First-principles data

According to HSE06@PBE, HInO2(100) surface in Pmn21, No. 31 (film thickness 11.7 Å) has an electron affinity of 4.7 eV.
According to HSE06@PBE, the point defect P_S (site 1 of 2) in lithium hydrogen sulfide in Pmc21, No. 26 (on 1 of 8 sublattice sites) has a calculated widest gap near the Fermi level of 2.164 eV, a calculated gap between filled and empty levels of 1.556 eV, a net spin moment of the cell of 1 μB and a largest spin moment on one atom of 0.289 μB.